Calculations on the product complex (PC) of the gas-phase protolysis reaction Hf(N(CH3)2)4 + HCOOH → Hf(N(CH3)2)3(HCOO) + HN(CH3)2 (multiplicity: singlet) with ωB97X-D3(BJ) yield a H-N distance (bond that the reaction forms) of 1.02 Å and a H-N Mayer bond order (bond that the reaction forms) of 0.94. Calculations on the transition state of the gas-phase protolysis Sb(N(CH3)2)3 + CH3OH → Sb(N(CH3)2)2(CH3O) + HN(CH3)2 (along the singlet reaction coordinate) with ωB97X-D3(BJ) yield a H-N distance (forming bond) of 1.21 Å and a H-N Mayer bond order (forming bond) of 0.55.